Compound  Space group  Case  Functional  Remark  Result  experiment
MnFe<sub>6</sub> (001)  C2/m  slab thickness = 14.4 Å  MACE-MPA-0 (machine-learned potential)  -  E<sub>surf</sub> 2.81 J/m2  -
ordered BiBr<sub>0.5</sub>I<sub>1.5</sub>Cl  -  two-dimensional crystal  MS2  doubtful: it includes the strain energy of another functional's geometry  alloy formation energy referenced to the corresponding Bi<sub>2</sub>BrI<sub>5</sub> and Bi<sub>2</sub>BrCl<sub>5</sub> sheets 4.545 meV atom⁻¹  -
ordered Hf<sub>0.5</sub>Zr<sub>0.5</sub>O<sub>2</sub> (010)  P2<sub>1</sub>/m  slab thickness = 7.1 Å  LDA  -  ionization energy 6.04 eV  -
zirconium oxide  -  (100) surface slab, ~8 Å thick  PBEsol  -  E<sub>vac</sub> − E<sub>CBM</sub> 3.78 eV  -
InCu<sub>3</sub>O<sub>2</sub> (0001)  R-3m  slab thickness = 9.7 Å  LDA  -  density of states within about 0.2 eV of the Fermi energy 0.047 states/eV per atom  -
SnSi7Ge8  P1  -  PBE  -  a 4.009 Å; b-axis lattice constant 6.942 Å; unit cell dimension c 13.90 Å  -
spinel magnesium indate  Fd-3m  -  LDA  -  electron band mass 0.26 m₀  -
zirconium orthosilicate  I-4m2  -  HSE06  -  calculated electronic band gap 6.41 eV  ZrSiO4 (phase not stated): band gap 6.5 eV (approximate)